First-principles data

P63/mmc Hf2S(10-10) on P3121 Te(10-10), fit 2 by r2SCAN+rVV10 with HSE06 band edges (remark: this method failed a lab check: a barrier's change between two metals on one substrate) => electron barrier 0.533 eV, hole barrier -0.121 eV
junction between HgMgSe (50% Hg) and HgCdSe (25% Hg) on a (001) ZnTe substrate by HSE06 with spin–orbit coupling => electron barrier from the first layer into the second -0.266 eV, hole barrier from the first layer into the second -0.196 eV, computed first layer's gap 1.37 eV, computed second layer's gap 0.912 eV
junction between ZnCdSe (37.5% Zn) and Zn0.4375Cd0.4375Mg0.125Se on a (001) InP substrate by HSE06 with spin–orbit coupling => electron barrier from the first layer into the second 0.198 eV, hole barrier from the first layer into the second 0.119 eV, computed first layer's gap 1.62 eV, computed second layer's gap 1.94 eV
film of LiNbO2(0001) on MgF2(110), fit 2 by r2SCAN+rVV10 with HSE06 band edges => valence offset (film less substrate) 8.49 eV, conduction offset (film less substrate) 1.21 eV
P6/mmm CoSn(10-10) on Pnna GeAsSe(001) by r2SCAN+rVV10 => shortest distance across 2.25 Å, interface dipole -0.0769 eV
a-Al0.5Zn0.5O0.76N0.33 on GaN by r2SCAN with hybrid band edges (remark: a learned potential made the glass; this method failed a lab check: barrier for electrons) => electron barrier 0.739 eV
P-3m1 HfS2(0001) on Fm-3m Rb2Se(111) by r2SCAN+rVV10 with HSE06 band edges => valence offset (film less substrate) -1.41 eV, conduction offset (film less substrate) -2.19 eV
film of Bi(01-12) on RuSi(100) by r2SCAN+rVV10 (remark: this method failed a lab check: work of separation) => work of separation 1.84 J/m²
film of TbMg(110) on TmIn3(110) by r2SCAN+rVV10 => work of separation 2.04 J/m², shortest distance across 2.92 Å, contact potential -0.318 eV
film of Al(100) on Y3Ge5(001) by r2SCAN+rVV10 => work of separation 2.14 J/m², shortest distance across 2.62 Å, contact potential 0.0297 eV
junction between GeSn (6.25% Sn) and GaAs on a (110) Ge substrate by HSE06 with spin–orbit coupling (remark: this method failed a lab check: barrier for electrons) => electron barrier from the first layer into the second 0.0967 eV
InAlTe3 (Cc) by r2SCAN+rVV10 => volume 34.0 Å³ per atom
Au(001) on top of LiTaO3(10−10) by r2SCAN+rVV10 (remark: this method failed a lab check: a work of adhesion's change between two substrates) => work of separation 0.640 J/m², work of adhesion (at most twice the metal's surface energy) 0.638 J/m², contact angle 123 degrees
Sn(100) on top of YF3(010) by r2SCAN+rVV10 => spacing 3.01 Å
P-3m1 CaCd2P2(0001) on P63/mmc BN(0001) by r2SCAN+rVV10 => work of separation 0.408 J/m², shortest distance across 3.05 Å, interface dipole 0.699 eV
film of LaSF(101) on cubic SrZrO3(100), fit 3 by r2SCAN+rVV10 with HSE06 band edges => valence offset (film less substrate) 1.10 eV, conduction offset (film less substrate) -1.40 eV
film of RuP2(010) on GaF3(10-11) by r2SCAN+rVV10 with HSE06 band edges => valence offset (film less substrate) 4.34 eV, conduction offset (film less substrate) -2.38 eV
film of AlTi4N3(0001) on InAs(110), fit 3 by r2SCAN+rVV10 with HSE06 band edges (remark: this method failed a lab check: a barrier's change between two metals on one substrate) => electron barrier -0.603 eV, hole barrier 0.894 eV
a-Si0.7P0.3O1.84N0.2 on GaN by dielectric-dependent PBE0 (remark: a learned potential made the glass) => computed insulator gap 8.21 eV
RuAl(110) on top of SrHfO3(001) by r2SCAN+rVV10 with HSE06 band edges => electron barrier 2.31 eV
film of FeSe2(101) on CaZn2As2(10-11) by r2SCAN+rVV10 => work of separation 0.560 J/m², shortest distance across 2.55 Å, interface dipole 0.300 eV
bilayer LaI3 by r2SCAN+rVV10 (remark: this method failed a lab check: normal stiffness) => normal stiffness 34.9 GPa/nm
film of perovskite CaSnO3(010) on CuAlS2(101) by r2SCAN+rVV10 => work of separation 1.28 J/m², shortest distance across 1.70 Å, interface dipole -1.43 eV
film of SrF2(111) on SrMg2Bi2(0001) by r2SCAN+rVV10 => work of separation 0.659 J/m², shortest distance across 1.98 Å, interface dipole -0.723 eV
film of LiI(100) on BaGeO3(001) by r2SCAN+rVV10 => work of separation 0.521 J/m², shortest distance across 1.82 Å, interface dipole 1.15 eV
film of tetragonal MoO2(101) on CaMg2As2(0001) by r2SCAN+rVV10 => shortest distance across 1.99 Å, interface dipole 0.320 eV
CaSnF4 (P4/mmm) by DFT-r2SCAN => computed band gap 3.74 eV
film of InGaP2(100) [zincblende (110)] on RuP2(101) by r2SCAN+rVV10 with HSE06 band edges => valence offset (film less substrate) -0.363 eV, conduction offset (film less substrate) 0.371 eV
SrCuScTe3 (Cmcm) by DFT-r2SCAN => bulk modulus 44 GPa
film of IrO2(100) on La2Zr2O7(110) by r2SCAN+rVV10 (remark: this method failed a lab check: work of separation) => work of separation 1.22 J/m²
film of hexagonal C(0001) on CaO2H2(0001) by r2SCAN+rVV10 => shortest distance across 2.41 Å, interface dipole -0.0710 eV
In3AsP2 (Cc), (13-3) surface plane by r2SCAN+rVV10 => surface energy 0.79 J/m²